Formula	System	Theory	Remark	Result
clean a-InGaZnO4 slab	N atom (bonded to 2 C and Zr) of intact adsorbed ZrCp(NMe2)3, surface concentration Γ = 0.86 nm⁻²	r2SCAN+rVV10	one small patch, and a learned potential made the glass; at best metastable, as a reacted form is lower	shortest N–C bond length 1.45 Å; maximum N–C bond length 1.46 Å; length of the N–Zr bond 2.09 Å; height z (z = 0 at the top heavy atom of the adsorbate-free surface) 1.6 Å
(110) surface of molybdenum with a 2×1 superstructure of oxygen in threefold hollows at half-monolayer coverage	N atom (bonded to 2 C, and to 2 Mo of the surface) of intact adsorbed imidazole, surface concentration Γ = 0.89 nm⁻²	r2SCAN+rVV10	at best metastable, as a reacted form is lower	shortest N–C bond length 1.34 Å; maximum N–C bond length 1.39 Å; smallest r(N–Mo) to a substrate atom 2.30 Å; longest N–Mo(surf) bond length 2.50 Å; height z (z = 0 at the top heavy atom of the adsorbate-free surface) 1.0 Å
silanol-terminated SiO2 (α-cristobalite, (101) face) with 4.9 single ≡Si–OH sites per nm²	N atom (in C6H18N3O3Sn; bonded to 2 C and Sn; accepting an H bond from O; one of 3 alike) of the adsorbed product of the step O-Sn(NMe2)3* + O3 → O-Sn(NMe2)2(NMeCH2-OOOH)* (earlier: Sn(NMe2)4 binds at O-H and loses NMe2 as HNMe2), surface concentration Γ = 0.61 nm⁻²	r2SCAN+rVV10	the product may have lower forms	shortest N–C bond length 1.46 Å; maximum N–C bond length 1.47 Å; length of the N–Sn bond 2.05 Å; H···A hydrogen-bond length (accepted from O) 1.66 Å; height z (z = 0 at the top heavy atom of the adsorbate-free surface) 1.9 Å
Ru(0001) with one fcc-bound H atom per top-layer Ru atom	N atom (in C5H9N2, which has no bond to the surface; bonded to 3 C; one of 2 alike) of reacted 1,3-dimethylimidazol-2-ylidene (turned into C5H9N2 (with H from the slab, with no bond to the surface)), surface concentration Γ = 0.99 nm⁻²	r2SCAN+rVV10	other products may be lower	shortest N–C bond length 1.33 Å; maximum N–C bond length 1.45 Å; height z (z = 0 at the top heavy atom of the adsorbate-free surface) 3.6 Å